DFT results

A free-standing 1.27 nm thick (100) film of CoAl (Pm-3m) (9 atomic layers, both faces Al-terminated) was studied in PBEsol, where its g(E_F), electronic density of states per atom at the Fermi level equals 0.494 states/(eV atom).
C_Al in aluminum nitride (AlN) (charge -2, spin 1/2, about Cs symmetry, nucleus: Al with 4 N at 1.86 to 1.90 Å, 2.95 Å from the atom with the most spin, mean of 2 alike) was studied in r2SCAN on HSE06 geometries (remark: this charge is never the stable one; the isotropic part lacks core polarization), where its isotropic hyperfine parameter a for ²⁷Al equals 18.7 MHz and its b(²⁷Al) = (A_∥ − A_iso)/2 equals 2.12 MHz.
CN on Si-terminated t-WSi2(112) (1.24 nm² cell) was studied in rev-vdW-DF2 (remark: not checked against measurements; the surface itself rearranges; at best metastable in rev-vdW-DF2; may be far too high, as forms that rebuild the surface were set aside), where its mean energy of formation per adspecies at a surface density of 14.5 nm⁻², relative to CH4(g), NH3(g) and H2(g) equals 2.93 eV.
Within HSE06, As_i in α-silicon nitride is found to have a shortest As–N separation, defect charge +3 of 1.97 Å, a shortest As–N separation, defect charge +2 of 1.96 Å, a shortest As–N separation, defect charge +1 of 1.99 Å, a shortest As–N separation, defect charge 0 of 1.99 Å, a shortest As–N separation, defect charge -1 of 2.02 Å and a shortest As–Si separation, defect charge -2 of 2.54 Å.
The reaction MoO2Br2 → MoBr* + O* + O* + Br* (in which further bonds part too) on pristine Mo(110) (1.12 nm² cell, gas at 10 Pa) was studied in transition-state theory on r2SCAN+rVV10 (remark: this method missed its lab check on sticking probabilities; an upper limit; no saddle was found), where its log10 of the fraction of impinging molecules that react at 250 °C equals 0.0.
Within rev-vdW-DF2, Ir(MeCp)(cod) adsorbed on Ir(111) precovered with 0.6 (MeCp) per nm² (1.61 nm² cell, cod: 1,5-cyclooctadiene) (remark: this method missed its lab check on clean surfaces; it binds differently on the clean surface) is found to have a weakening of adsorption relative to the clean surface (positive if weaker) of 0.14 eV.
Within PBE0-D3(BJ)//ωB97X-D3(BJ), gaseous AlH2(nPr) (name: dihydrido(propyl)aluminium) is found to have a VIE of 9.52 eV and an adiabatic ionisation potential (AIP) of 8.56 eV.
Ni adatom on freestanding pristine h-BN monolayer, biaxially stretched by 4% (where it lands, in a periodic sheet of 72 atoms) was studied in r2SCAN+rVV10, where its highest occupied level relative to vacuum on the atom side equals -4.32 eV and its LUMO energy relative to the vacuum level on the atom's side equals -2.64 eV.
Within PBEsol, layered hexagonal (held flat) GaN with Gd on 8.33% of the cation sites (clamped to the wurtzite phase's (0001) plane at -3% biaxial strain, one quasi-random Ga44Gd4N48 cell) (remark: not checked against measurements) is found to have a unit-cell dimension a of 3.142 Å and a lattice constant c of 6.076 Å.
Co(tmeda) adsorbed on Si-terminated CoSi2(111) precovered with 2.7 Co per nm² (1.12 nm² cell, tmeda: tetramethylethylenediamine) was studied in RPBE//rev-vdW-DF2 (remark: the same calculation in rev-vdW-DF2 missed its lab check on clean surfaces), where its ΔE_f [Co(s), CH4(g), NH3(g), H2(g) reference] equals 6.52 eV and its weakening of adsorption relative to the clean surface (positive if weaker) equals -0.07 eV.
Cu substituting for Al at the Σ9 (221)[1-10] symmetric tilt grain boundary in CsCl-type NiAl (substituting for Al 0.2 Å from the boundary plane, one solute atom per 0.74 nm²) was studied in r²SCAN (remark: not checked against measurements), where its E_seg vs. substitutional solute in bulk NiAl (E_seg < 0: segregation favored) equals -0.09 eV.
Within rev-vdW-DF2, H substituting for one Cu atom at a depth of 2.1 Å in Cu(111) (H sits at the side of the vacancy, whose formation is included) (remark: metastable, as the impurity lies lower away from the site) is found to have a height of the hydrogen atom over the uppermost atoms of the pristine surface of -3.04 Å, a H displacement from the ideal lattice site of 1.70 Å, a shortest d(H–Cu) of 1.81 Å, a Bader charge of the hydrogen atom of -0.21 e and a maximum relaxation distance of any host atom of 0.06 Å.